First-principles data

AgLa2Si2 in P4/mbm, neutral silver antisite on the silicon site (Ag_Si), 30-atom supercell, referenced to the pure elements
functional: HSE06 hybrid DFT
remark: doubtful: it includes the strain energy of another functional's geometry
defect formation energy: 1.32 eV

CoZrScSi2 in C2/m, neutral zirconium vacancy defect (Vac_Zr), 30-atom supercell, referenced to the pure elements
functional: PET-OMat-S (machine-learned potential)
defect formation energy: 3.74 eV

LaOH in R-3m, neutral hydrogen vacancy defect (Vac_H), 24-atom supercell, referenced to the pure elements
functional: r2SCAN meta-GGA
defect formation energy: 1.33 eV

NaLaNiWO6 in P21/m, neutral O vacancy (site 4 of 4), 40-atom cell, from the pure elements
functional: HSE06 hybrid DFT
remark: doubtful: it includes the strain energy of another functional's geometry
defect formation energy: 5.97 eV

Hf4InTe8 in R-3m, neutral Te interstitial, 52-atom cell, from the pure elements
functional: optB88-vdW
defect formation energy: 1.23 eV

Hf2Ta2C3N in Pmmm, neutral C vacancy (next to 4 Hf and 2 Ta), 32-atom cell, from the pure elements
functional: HSE06 hybrid DFT
remark: doubtful: it includes the strain energy of another functional's geometry
defect formation energy: 1.71 eV

YAlN2 in P-4m2, neutral Y-on-Al antisite, 32-atom cell, from the pure elements
functional: MACE-MPA-0 (machine-learned potential)
defect formation energy: -0.97 eV

MnCrNb2 in P4/mmm, neutral niobium vacancy defect (Vac_Nb), 32-atom supercell, referenced to the pure elements
functional: HSE06 hybrid DFT
remark: doubtful: it includes the strain energy of another functional's geometry
defect formation energy: 6.08 eV

Ga2Zn2Ca2Sr in R-3m, neutral gallium self-interstitial (Ga_i), 28-atom supercell, referenced to the pure elements
functional: HSE06 hybrid DFT
remark: doubtful: it includes the strain energy of another functional's geometry
defect formation energy: -0.13 eV

SnGeS2Se2 in P3m1, neutral Se-on-Ge antisite, 24-atom cell, from the pure elements
functional: rVV10
defect formation energy: 0.81 eV

ordered Sn0.8Ge0.2S0.8Se0.2 in Cm, neutral sulfur vacancy defect (Vac_S) (site 2 of 4), 30-atom supercell, referenced to the pure elements
functional: HSE06 hybrid DFT
remark: doubtful: it includes the strain energy of another functional's geometry
defect formation energy: 1.62 eV

ordered In0.875Ga0.125Te0.25Se0.75 in Pm, neutral selenium vacancy defect (Vac_Se) (site 3 of 6), 32-atom supercell, referenced to the pure elements
functional: r2SCAN+D3(BJ)
defect formation energy: 2.89 eV